Compound & Space group & System & Method & Remark & Result \\
\hline
double perovskite Cs$_{2}$CuBiCl$_{6}$ & Fm$\bar{3}$m, cubic & pressure: 8 GPa & GLLB-SC & - & effective mass of electrons 0.38 m_e \\
trigonal BaCdSnH$_{2}$ & P3m1, trigonal & - & DFT (PBE) & - & computed bandgap 0.00 eV \\
Al4PAs3 & Pmm2 & +3% biaxial strain in the (001) plane & DFT (PBEsol) & doubtful & static dielectric constant ε$_{0}$ 11.7 \\
ScInSe$_{2}$Te & - & isolated sheet & SevenNet-0 (machine-learned potential) & without LO-TO splitting & ω$_{max}$(Γ) 227 cm-1 \\
defect chalcopyrite cadmium aluminum sulfide & I$\bar{4}$, tetragonal & (110) in-plane biaxial strain of +1.2% & PBEsol+D3 & doubtful & direction-averaged hole mass m$_{h}$ (harmonic mean) 1.508 m_e \\
TiSnSe4 & P-3m1 & - & PBE+D3(BJ) & - & D$_{calc}$ 5.747 g/cm3; ⟨d$_{NN}$⟩ 2.637 Å; lattice parameter a 3.683 Å; c 11.87 Å; ⟨d$_{NN}$⟩ (Ti site, 6-fold coordination) 2.586 Å \\
tetragonal AuInSn$_{2}$ & P4mm, tetragonal & (001) in-plane biaxial strain of +1.5% & DFT (PBEsol) & - & computed bandgap 0.00 eV \\
tetragonal HfZr$_{2}$VN$_{4}$ & P4mm, tetragonal & (001) in-plane biaxial strain of +2% & MACE-MPA-0 (machine-learned potential) & - & E(ε) − E(0) 13.00 meV per atom; avg. in-plane stress (+ = tension) 8.734 GPa \\
Pb4IBr7 & Cm & - & AM05 & - & atomic volume 38.5 Å³/atom \\
ordered In$_{0.5}$Ga$_{0.5}$Se & - & isolated sheet & r2SCAN meta-GGA & - & average in-plane Young's modulus Y$_{2D}$ 62.41 N/m \\
sinoite (disilicon dinitride oxide) & - & +2.4% uniaxial strain parallel to [010] & DFT (PBE) & - & E(ε) − E(0) 4.712 meV per atom; stress along the uniaxial loading direction (positive for tension) 5.379 GPa \\
tetragonal CaPbZr$_{2}$O$_{6}$ & P4/mmm, tetragonal & - & LAK & - & computed minimum direct band gap 3.520 eV \\